compound	space group	system	functional	surface energy [J/m2]
(001) RuNi4 surface	Immm	12.4 Å thick film	SevenNet-0 (machine-learned potential)	2.14